r2SCAN meta-GGA gives a Zn atom (neighbours O at 2.00, 2.05, 2.12, 2.19 and 2.33 Å; H at 1.67 Å; nearest metal Ga at 2.82 Å; 1.67 Å from the defect) at interstitial H (charge -1; as H on metal; nearest metals Zn at 1.7 Å, Ga at 1.8 Å, Zn at 2.2 Å, Ga at 2.9 Å and Ga at 3.1 Å) in low-density a-InGaZnO4 model with ρ = 5.53 g·cm⁻³ (remark: not checked against measurements; a learned potential made the glass; usually not the lowest form at this charge; without the cell's charged background, about 0.2 eV higher per unit of positive charge; with the core hole its sign may differ) a ΔEB(Zn 1s, initial state) with respect to the pristine-film Zn average of -0.28 eV and an initial-state Zn 1s core-level binding energy shift relative to the same atom in the defect-free structure of -0.32 eV.